First-principles data

## AlSCl in P2_1/m
HSE06+D3 results
computed lowest direct band-gap energy E_dir: 5.226 eV

## Fr2NaGaF6 in Fm-3m, cell parameters taken from Fr2NaInF6
r2SCAN+D4+SOC results
computed VBM–CBM gap: 6.09 eV

## BaZrAsPO8 in Cm, -0.8% biaxial strain parallel to (001)
DSH results
computed VBM–CBM gap: 8.28 eV

## LiAgSO4 in I-4
PBEsol results
computed lowest direct band-gap energy E_dir: 3.242 eV

## HgMg3Se4 in P-43m
r2SCAN results
ε(0): 9.4

## O3-LiMoO2
vdW-DF3-opt1 results
electronic density of states near the Fermi level (within about 0.2 eV): 0.246 states/eV per atom
average vF: 6.514 10⁵ m/s

## BaMn2Bi2 in P-3m1
HSE06 results
remark: not the ground state
average volume per atom: 33.4 Å³/atom

## WHf2O6 in C2
PBEsol results
average volume per atom: 22.4 Å³/atom

## CoMnO3 in R3, on the lattice of CoNbO3
rVV10+U results
net magnetization: 0.60 μB per atom
lab value: unstrained CoMnO3 (ilmenite, R-3): saturation moment per atom 0.144 μB (extrapolated to 0 K and infinite field)

## FrLiHgSe2 in I-4m2
r2SCAN+D3(BJ) results
remark: doubtful
mean clamped-ion dielectric constant: 5.849
direction-averaged n(0): 2.418

## YZrInGa in P4mm
PBEsol results
C33: 124.9 GPa
C44: 68.17 GPa
isotropically averaged Drude plasma energy: 4.196 eV
intraband plasma frequency ωp (E ∥ ab): 4.623 eV
unscreened plasma frequency along c: 3.174 eV
(ρλ)_avg over directions: 12.49 10⁻¹⁶ Ω m²

## H2InCl5 in P1
r2SCAN+D3(BJ)-ATM results
direction-averaged hole mass mh (harmonic mean): 1.975 m_0

## ordered Ba0.5Sr0.5SO3 in R-3
AM05 results
computed VBM–CBM gap: 4.54 eV

## Hf4Ru in I4/m, P = 6 GPa
LDA (VWN) results
electronic density of states near the Fermi level (within about 0.2 eV): 1.059 states/eV per atom

## beta-tungsten, -0.75% biaxial strain parallel to (001)
GFN1-xTB (tight binding) results
energy relative to the unstrained structure: 4.388 meV atom⁻¹
average in-plane stress (σxx + σyy)/2 (tensile > 0): -5.581 GPa

## AgHg2GaS4 in I-42m
LDA results
average volume per atom: 22.5 Å³/atom